hybrid DFT (HSE06) predicts that Al₂NP in P3m1 has an E_f of -0.77 eV/atom.
hybrid DFT (HSE06) predicts that Hf3Al5B in R32 has an electronic density of states near the Fermi level (within about 0.4 eV) of 0.317 states/eV per atom.